Computed values

ωB97M-V/SMD//B3LYP-D4 predicts that the first intermediate in the aqueous cleavage of the Sn-O bond of Sn(OH)3-OSn(OH)3 (a cluster model of SnO2) by oxalic acid (3 further explicit waters, etchant at 1 mol/L, a path on which the metal first binds the new group; at this point: with the bond whole and a new group other than water on the metal) has a Wiberg bond index of the Sn–O bond to the leaving group of 0.42 and an IAO partial charge of the leaving oxygen atom of -0.85 e.
ωB97M-V/SMD//B3LYP-D4 predicts that the transition state for hydrolysis of the Sn-O bond of the Sn(OH)$_{3}$-OSn(OH)$_{3}$ cluster model of SnO$_{2}$ in water (6 further explicit waters, in pure water, hydrolysis; at this point: Sn-O breaks) has a Wiberg bond index of the Sn–O bond to the leaving group of 0.05, an IAO-derived charge of the tin center of 1.97 e and an IAO partial charge of the leaving oxygen atom of -0.89 e.